Computed values

formula	space group	case	theory	remark	result
Cr(CO)6 adsorbate on a substrate-free MoS2 monolayer	-	associative (non-dissociative) adsorption at 0.72 nm⁻²	r²SCAN+rVV10	-	shortest non-bonded adsorbate O to surface S distance 3.40 Å
the reaction SiH2F* → SiHF* + H* on Si-terminated IrSi(011) (axes b < a < c)	-	-	r²SCAN+rVV10//rev-vdW-DF2	the same calculation in rev-vdW-DF2 missed its lab check; no saddle, as the path falls straight to the products	energy barrier of the proposed pathway from the adsorbed reactant 0.31 eV
bare Ru(0001)	-	tetrakis(dimethylamido)hafnium adsorbed on a full inhibitor layer of 3-hexyne (bound by hexyne → C6H9* + ½ H2; 3.2 per nm²), 1.57 nm² cell	r²SCAN+rVV10	not checked against measurements	E_ads of the molecule (negative = bound) -0.88 eV
bare TiN(100)	-	ordered monolayer of the amine C18H39N (R-NH2 → RNH2*, R = octadecyl)	optB88-vdW on rev-vdW-DF2 geometries	not checked against measurements; a small difference, which magnifies errors	reaction energy ΔE_r per molecule inserted into the monolayer (from 3.20 to 3.74 molecules/nm², negative if downhill) -2.8 eV; reaction energy ΔE_r per molecule inserted into the monolayer (from 3.74 to 4.48 molecules/nm², negative if downhill) -2.9 eV
Ge(111) with each top-layer Ge atom bearing one H	-	reaction Ge-H* + HfCl4 → Ge-HfCl3* + HCl (ligand exchange on a hydrogen-ended surface), 1.25 nm² surface cell	transition-state theory on ωB97M-V//r²SCAN+rVV10	not checked against measurements	log10 of the rate coefficient in s⁻¹ for crossing the barrier out of the adsorbed state at 300 °C -4.1; log10 of the rate coefficient in s⁻¹ for crossing the barrier out of the adsorbed state at 400 °C -1.6
gaseous GaC5Cl2H11O2 in the saturated vapor over solid Ga2(mmp)2Cl4	-	molecular solid, space group: P21/c, formula units per primitive cell: 2	r²SCAN+rVV10//rev-vdW-DF2	the same calculation in rev-vdW-DF2 missed its lab check on differences between like compounds; melting and decomposition are ignored	mol. frac. at temp. where VP is 1 Torr 0.0073
bare anatase TiO2 (101) slab	-	etch step *OH + *OH → *O + H2O(g) (H2O forming from OH and a neighbouring OH; once the site has reacted with 2 HCl), 1.16 nm² surface cell	RPBE//r²SCAN+rVV10	not checked against measurements; the initial surface may have a lower form	E_act 0.81 eV
gas-phase dissociation GeH3(OSiMe3) → GeH3 + OSiMe3	-	-	r²SCAN-D4//ωB97X-D3(BJ)	not checked against measurements	BDE at 0 K 4.17 eV
Si30C10O55H30 supercell representing OSG (SiCOH) with 1 terminal methyl per 3 Si	-	one HF molecule, single-cell bottleneck, center-to-nearest-atom distance 2.55 Å in the pristine glass, closest approach 2.01 Å between H and O, evaluated at the transition state	r²SCAN+rVV10	the glass is a bond-switching model; a lower path may be missing	highest harmonic frequency of the guest (host atoms fixed) 3930 1/cm; harmonic wavenumber ν̃ of the 2nd highest guest mode in a rigid glass matrix 480 1/cm; 3rd highest harmonic eigenfrequency of the guest with the glass immobilised 200 1/cm; 4th highest harmonic frequency of the guest (host atoms fixed) 100 1/cm; 5th highest harmonic frequency of the guest (host atoms fixed) 50 1/cm
gaseous GaMe(NH2)2	-	name: diamido(methyl)gallium	r²SCAN-D4//ωB97X-D3(BJ)	not checked against measurements	adiabatic IP 8.36 eV
bare wurtzite ZnO(10-10)	-	reaction ZnCl2(NH3)* + NH3(g) → ZnCl2(NH3)2* at a top Zn atom (originally bonded to 3 O), 1.34 nm² cell	HSE06-D3(BJ)//r²SCAN+rVV10	not checked against measurements; a state may be metastable	energy of reaction for ligand uptake -1.25 eV
gaseous MoCl3(NCMe)⁻	-	quintet, anion of: (acetonitrile)trichloromolybdenum	ωB97X-D3(BJ)	-	Mo partial atomic charge (Hirshfeld) 0.27 e; least positive Hirshfeld partial charge among the chlorine atoms -0.46 e; max. Hirshfeld charge on one Cl atom -0.44 e; Hirshfeld charge on the acetonitrile ligand 0.10 e; Hirshfeld spin population on the Mo atom 3.45; unpaired spin population on each chlorine from Hirshfeld analysis 0.12
SiO2(101) (α-cristobalite, single SiOH: 4.9 nm⁻²)	-	C atom (in C6H19GaN3; bonded to 3 H and N; C-N 1.44 Å; one of 4 alike) of reacted Ga(NMe2)3 (turned into C6H19GaN3 (with H from the slab, on O)), coverage 0.61 × 10¹⁴ cm⁻²	r²SCAN on r²SCAN+rVV10 geometries	other products may be lower	ground-state Bader charge of C 0.38 e; C Bader charge (core-hole state, incl. hole charge) -0.71 e; gain in QTAIM electron population of the adsorbate due to the core hole (exaggerates the charge transfer) 0.09; CLS_max − CLS_min for C 1s over like atoms (initial state) 0.54 eV
a-InGaZnO4	-	Zn atom (bonded to 5 O at 1.97 to 2.20 Å) (the higher in coupling of 2 such), melt-quench model no. 7, without defects	r²SCAN with semicore states	such values missed their lab check; a learned potential made the glass	C_Q (e²qQ/h) of ⁶⁷Zn 25.7 MHz
HfZrO4	P21	B on O's site, an ordered alloy, on the 2a site with 2 Zr + 1 Hf + 1 O neighbours at a mean 2.21 Å	r²SCAN	-	Q_Bader(B), q = +3 1.16 e; Q_Bader(B), q = +2 0.65 e; Q_Bader(B), q = +1 0.24 e; Q_Bader(B), q = 0 -0.43 e; Q_Bader(B), q = -1 -0.75 e; Q_Bader(B), q = -3 -1.76 e
Al2O3 on the As-terminated (001) face of In0.5Ga0.5As	-	O atom (bonded to 4 Al at 1.84 to 2.19 Å; 1.8 Å into the amorphous Al2O3 from the interface) in a stack	HSE	one small model of the interface; the alloy is an ordered stand-in	ground-state IAO charge of O -0.86 e
CH3CH(CH3)NC(CH3)NC(CH3)CH3_ad → CH3CH(CH3)NC(CH3)NC(CH2)CH3_ad + H_ad on δ-Ni2Si (100) (Ni-terminated, axes b < a < c)	-	-	optB88-vdW//rev-vdW-DF2	the same calculation in rev-vdW-DF2 missed its lab check	E_a from the adsorbed reactant 0.64 eV; E_a,app (from the gas-phase reactant) -1.83 eV
gaseous ZnEt(NHtBu)	-	name: (tert-butylamido)(ethyl)zinc	ωB97X-D3(BJ)	-	Zn partial atomic charge (Hirshfeld) 0.48 e; q_Hirshfeld(Et) -0.22 e; Hirshfeld charge on the tert-butylamido ligand -0.26 e
LaCl3 surface with (10-10) orientation	-	reaction La* + 3 Cl* + 2 iPrOH(g) → La vacancy + LaCl(OiPr)2(g) + 2 HCl(g) at a top La atom (originally bonded to 8 Cl), 1.96 nm² surface cell	rev-vdW-DF2//r²SCAN+rVV10	r2SCAN+rVV10 missed its lab check on which materials etch	overall reaction energy, normalized per atom removed 5.33 eV
a-Si3N4 with 4.3 NH2/nm² and 4.3 NH/nm²	-	reaction N-H* + HfI4 → N-HfI3* + HI at a full inhibitor layer of butanal (bound by butanal → C4H8O*; 0.9 per nm²), 1.16 nm² supercell	r²SCAN+rVV10	one patch of a glass that a learned potential made; the slab has a lower form	QTAIM charge of the reacting H atom at the transition state 0.48 e; QTAIM charge of the reacting Hf atom at the transition state 2.24 e; QTAIM charge of the reacting I atom at the transition state -0.72 e
reaction Ti(CH2)* → Ti* + CH2* on Si-terminated C54-TiSi2(111)	-	-	rev-vdW-DF2	the saddle has no imaginary mode on a rigid slab	d(Ti–C) at the transition state for the bond being cleaved 3.77 Å; net atomic Bader charges summed over the adsorbate in the transition state -0.14 e; ΔE_ZPE‡ for the forward reaction 0.01 eV
S substituting for Al at the coincidence interface of Al-terminated θ-CuAl2(001) with Ti(0001)	-	area per solute 1.08 nm², surface cell ratio 3:15, relative rotation 15°, residual Ti strain 0.1% / -3.6%	r²SCAN	not checked against measurements; an idealized interface, with no sites tried inside the Ti; the partner has distorted; a lower, rearranged form isn't counted; the host has moments that may be an artifact; the interface was relaxed in a higher electronic state; the conductor would break within itself first	free-surface segregation energy from a substitutional site in bulk CuAl2 (negative if bound), solute on the CuAl2 fracture surface -2.02 eV
clean (110) facet of Ta	-	reaction MoOCl4 → MoCl4* + O*, 1.23 nm² supercell	RPBE//r²SCAN+rVV10	r2SCAN+rVV10 missed its lab check on barriers; a higher saddle may lie on the way	transition-state energy relative to the separated reactants -5.30 eV; highest energy barrier from a minimum lying on the path itself 0.28 eV
BP	F-43m	Ge on B's site at the coherent twin boundary on (111), a rotation twin, charge +1	r²SCAN (VASP)	-	net atomic charge of Ge from Bader analysis, site nearest the fault plane 0.6 e; closest germanium–phosphorus contact at the position nearest the plane of the fault 2.206 Å; off-center displacement of Ge at the site closest to the fault plane 0.01 Å; Q_Bader(Ge), far from the fault 0.6 e; minimum Ge–P distance far from the fault plane 2.204 Å; off-site shift Δr(Ge) at a site remote from the fault 0.01 Å
TaN (tantalum nitride)	No. 187	Ti atom occupying a Ta lattice site (TiTa), element-rich limits at μ_i = μ_i(pure element) or where a vacancy formation energy reaches zero, other compounds neglected	RPBE on r²SCAN geometries	not checked against measurements	defect formation energy of dissolved Ti, Ta-rich chemical potentials, bulk Ti reference -0.75 eV; defect formation energy of dissolved Ti, N-rich chemical potentials, bulk Ti reference -2.64 eV
amorphous Hf2Si2O5N2	-	reaction Hf-N + HF → Hf-F + H-N of one molecule with one Hf-N bond, at one 2.09 Å bond picked for a low transition state, with the attacked Hf bonded to 3 O and 3 N, and the leaving N to 1 Si and 2 Hf at angles of 111° and 122° to the bond	r²SCAN+rVV10	a learned potential made the glass	theoretical Γ-point band gap of the cell before the molecule is introduced 3.23 eV
Σ3 (112)[1-10] symmetric tilt grain boundary (coherent twin) in bcc Nb	-	-	r²SCAN	-	nearest-neighbor Nb-Nb distance (shortest) 2.80 Å
amorphous Si2N2O	-	reaction Si-O + HF → Si-F + H-O of one molecule with one Si-O bond, at one 1.64 Å bond picked as typical, with the attacked Si bonded to 1 O and 3 N, and the leaving O to 2 Si at an angle of 122° to the bond	r²SCAN+rVV10	this method missed its lab check on reaction energies; a learned potential made the glass; other bonds change too; the attacked bond doesn't fully break	ΔG_rxn (25 °C, each gas at 1 bar) 1.66 eV; ΔG_rxn (400 °C, each gas at 1 bar) 2.27 eV; ΔG_rxn (900 °C, each gas at 1 bar) 3.06 eV
dissociative electron attachment to gas-phase MoOF4 yielding O⁻ and MoF4	-	-	B2GP-PLYP-D3(BJ)//ωB97X-D3(BJ)	not checked against measurements	thermodynamic threshold (T = 0 K) 4.75 eV
Si2CN4 (silicon carbodiimide nitride)	No. 41	Ge atom occupying a C lattice site (GeC), Δμ_i = 0 for all elements, relative to the elemental phases	rev-vdW-DF2 with HSE06 band edges	not converged with the cell's size; not checked against measurements	E_form (E_F at midgap) 3.04 eV; thermodynamically stable charge state at E_F = E_VBM + E_g/2 -1 e
gas-phase reaction Zn(C2H5)Br → ZnBr + C2H5	-	-	a collision-limit estimate on PBE0-D3(BJ) with Lindemann falloff	not checked against measurements	lg(k_upper / s⁻¹) at 300 °C, 100 Pa of N2 -6.9
neutral Co atom interacting with a neutral Sr atom in vacuum	-	lowest electronic state found, interaction energy divided by the bare nuclear Coulomb repulsion	scalar-relativistic r²SCAN	not checked against measurements; r2SCAN's free Co atom has a configuration that isn't the lowest in CCSD(T)	screening function χ at an internuclear separation of 0.9 Å 0.0104; screening function χ at an internuclear separation of 1 Å 0.00688; screening function χ at an internuclear separation of 1.1 Å 0.00456; screening function χ at an internuclear separation of 1.2 Å 0.00300; screening function χ at an internuclear separation of 1.3 Å 0.00192; screening function χ at an internuclear separation of 1.4 Å 0.00119